compound, theory, hole barrier from the first layer into the second [eV], computed first layer's gap [eV], computed second layer's gap [eV]
"KTaO3/YInO3 heterostructure, strained to SrTiO3 (001)", a dielectric-dependent hybrid+SOC, -0.365, 3.85, 4.90
"Al0.75Ga0.25As0.1875P0.5625Sb0.25/Ge heterostructure, strained to Cd0.625Mg0.375S (110)", HSE06+SOC, -0.901, 1.50, 0.239